## Sc-doped layered hexagonal GaN (25% of cation sites, layers held flat), lattice-matched in plane to wurtzite (0001), biaxially strained by -3%, one SQS supercell (Ga36Sc12N48)
HSE06 on r²SCAN+rVV10 geometries results
remark: not checked against measurements
energy of the highest occupied state measured from the wurtzite film's, with the anions as the common reference: 0.47 eV
conduction-band edge referenced to that of the wurtzite film, with anion-site alignment: -0.36 eV

## layered-hexagonal AlN with zero layer buckling imposed, -3% biaxial strain relative to the wurtzite phase's (0001) plane
HSE06 on r²SCAN+rVV10 geometries results
remark: not checked against measurements
energy of the highest occupied state measured from the wurtzite film's, with the anions as the common reference: 1.63 eV
conduction-band edge referenced to that of the wurtzite film, with anion-site alignment: 0.73 eV

## La-doped layered hexagonal AlN (8.33% of cation sites, layers held flat), lattice-matched in plane to wurtzite (0001), biaxially strained by +1%, one SQS supercell (Al44La4N48)
HSE06 on r²SCAN+rVV10 geometries results
remark: not checked against measurements
energy of the highest occupied state measured from the wurtzite film's, with the anions as the common reference: 0.77 eV
conduction-band edge referenced to that of the wurtzite film, with anion-site alignment: 0.16 eV

## Sc-doped layered hexagonal AlN (25% of cation sites, layers held flat), lattice-matched in plane to wurtzite (0001), biaxially strained by +2%, one SQS supercell (Al36Sc12N48)
HSE06 on r²SCAN+rVV10 geometries results
remark: not checked against measurements
energy of the highest occupied state measured from the wurtzite film's, with the anions as the common reference: 1.15 eV
conduction-band edge referenced to that of the wurtzite film, with anion-site alignment: -0.35 eV

## layered hexagonal (held flat) GaN with Y on 8.33% of the cation sites, clamped to the wurtzite phase's (0001) plane at 0% biaxial strain, one quasi-random Ga44Y4N48 cell
HSE06 on r²SCAN+rVV10 geometries results
remark: not checked against measurements
energy of the highest occupied state measured from the wurtzite film's, with the anions as the common reference: 0.28 eV
conduction-band edge referenced to that of the wurtzite film, with anion-site alignment: 0.15 eV

## Ga-doped layered hexagonal Al0.75Sc0.25N (16.7% of cation sites, layers held flat), lattice-matched in plane to wurtzite (0001), biaxially strained by 0%, one SQS supercell (Al28Sc12Ga8N48)
HSE06 on r²SCAN+rVV10 geometries results
remark: not checked against measurements
energy of the highest occupied state measured from the wurtzite film's, with the anions as the common reference: 1.36 eV
conduction-band edge referenced to that of the wurtzite film, with anion-site alignment: -0.41 eV

## layered hexagonal AlN alloyed with Mg and Ta (25% and 12.5% of the cation sublattice, respectively), flat layers imposed, lattice-matched in plane to wurtzite (0001), biaxially strained by -1%, one SQS supercell (Al30Mg12Ta6N48)
HSE06 on r²SCAN+rVV10 geometries results
remark: not checked against measurements
energy of the highest occupied state measured from the wurtzite film's, with the anions as the common reference: 0.37 eV
conduction-band edge referenced to that of the wurtzite film, with anion-site alignment: -0.73 eV

## Lu-doped layered hexagonal AlN (33.3% of cation sites, layers held flat), lattice-matched in plane to wurtzite (0001), biaxially strained by +1%, one SQS supercell (Al32Lu16N48)
HSE06 on r²SCAN+rVV10 geometries results
remark: not checked against measurements
energy of the highest occupied state measured from the wurtzite film's, with the anions as the common reference: 1.27 eV
conduction-band edge referenced to that of the wurtzite film, with anion-site alignment: -0.43 eV